{"compound": "rhombohedral CsAg₂YBr₆", "space_group": "R3", "method": "r2SCAN+rVV10", "mean atoms-in-molecules (AIM) charge on Cs [e]": 0.86, "mean atoms-in-molecules (AIM) charge on Ag [e]": 0.53, "mean atoms-in-molecules (AIM) charge on Y [e]": 2.09, "mean atoms-in-molecules (AIM) charge on Br [e]": -0.67}
{"compound": "orthorhombic Sr₆RhPd", "space_group": "Amm2", "method": "r2SCAN+rVV10", "mean atoms-in-molecules (AIM) charge on Sr [e]": 0.84, "mean atoms-in-molecules (AIM) charge on Rh [e]": -2.67, "mean atoms-in-molecules (AIM) charge on Pd [e]": -2.37}
{"compound": "orthorhombic Ag₂RhF₅", "space_group": "Cmcm", "method": "r2SCAN", "mean atoms-in-molecules (AIM) charge on Ag [e]": 0.79, "mean atoms-in-molecules (AIM) charge on Rh [e]": 1.69, "mean atoms-in-molecules (AIM) charge on F [e]": -0.65}
{"compound": "Cs2CdSiSe4", "space_group": "Fddd", "method": "r2SCAN+rVV10", "mean atoms-in-molecules (AIM) charge on Cs [e]": 0.82, "mean atoms-in-molecules (AIM) charge on Cd [e]": 0.72, "mean atoms-in-molecules (AIM) charge on Si [e]": 2.20, "mean atoms-in-molecules (AIM) charge on Se [e]": -1.14}
{"compound": "triclinic C₁₇H₁₁BrN₂", "space_group": "P1̄", "method": "r2SCAN+rVV10", "mean atoms-in-molecules (AIM) charge on C [e]": 0.11, "mean atoms-in-molecules (AIM) charge on H [e]": 0.07, "mean atoms-in-molecules (AIM) charge on N [e]": -1.32, "mean atoms-in-molecules (AIM) charge on Br [e]": -0.05}
{"compound": "orthorhombic Ge₃AsTe₄", "space_group": "Imm2", "method": "r2SCAN+rVV10", "mean atoms-in-molecules (AIM) charge on Ge [e]": 0.38, "mean atoms-in-molecules (AIM) charge on As [e]": -0.02, "mean atoms-in-molecules (AIM) charge on Te [e]": -0.28}
{"compound": "Hf3Zr3FeAl2", "space_group": "P-62m", "method": "r2SCAN", "mean atoms-in-molecules (AIM) charge on Hf [e]": 0.66, "mean atoms-in-molecules (AIM) charge on Zr [e]": 0.91, "mean atoms-in-molecules (AIM) charge on Fe [e]": -1.98, "mean atoms-in-molecules (AIM) charge on Al [e]": -1.37}
{"compound": "Nb3Ir", "space_group": "Pm-3n", "method": "r2SCAN", "mean atoms-in-molecules (AIM) charge on Nb [e]": 0.76, "mean atoms-in-molecules (AIM) charge on Ir [e]": -2.27}
{"compound": "orthorhombic Cu₆Zn₅In", "space_group": "Cmmm", "method": "r2SCAN", "mean atoms-in-molecules (AIM) charge on Cu [e]": -0.19, "mean atoms-in-molecules (AIM) charge on Zn [e]": 0.17, "mean atoms-in-molecules (AIM) charge on In [e]": 0.25}
{"compound": "SrMgAg2", "space_group": "P63/mmc", "method": "r2SCAN", "mean atoms-in-molecules (AIM) charge on Sr [e]": 1.37, "mean atoms-in-molecules (AIM) charge on Mg [e]": 1.34, "mean atoms-in-molecules (AIM) charge on Ag [e]": -1.36}
{"compound": "Ti7Nb3Ga3Sb3", "space_group": "P-62m", "method": "r2SCAN", "mean atoms-in-molecules (AIM) charge on Ti [e]": 1.01, "mean atoms-in-molecules (AIM) charge on Nb [e]": 0.51, "mean atoms-in-molecules (AIM) charge on Ga [e]": -1.27, "mean atoms-in-molecules (AIM) charge on Sb [e]": -1.60}
{"compound": "tetragonal Ba₂InO₃Br", "space_group": "P4/nmm", "method": "r2SCAN", "mean atoms-in-molecules (AIM) charge on Ba [e]": 1.54, "mean atoms-in-molecules (AIM) charge on In [e]": 1.85, "mean atoms-in-molecules (AIM) charge on O [e]": -1.39, "mean atoms-in-molecules (AIM) charge on Br [e]": -0.77}